Computed values

compound; case; theory; remark; quadrupole coupling C_Q of ¹⁷O [MHz]; field-gradient asymmetry η
amorphous InGaZnO4 (cooled at 3 K/ps); "O atom (bonded to 3 In and 1 Ga; to 2 In and 1 Ga without the defect; 2.46 Å from the defect) at an O vacancy holding one H (charge -1; as H on metal; the missing O was bonded to 2 In and 1 Ga; nearest metals Ga at 1.5 Å, In at 1.8 Å, In at 2.3 Å, Zn at 3.1 Å and Zn at 3.2 Å)"; r2SCAN meta-GGA; "such values missed their lab check; a learned potential made the glass; it may ionize in a larger cell; metals trap two of the electrons, and in HSE06 such forms are almost never as stable as charge +1"; 3.71; 0.83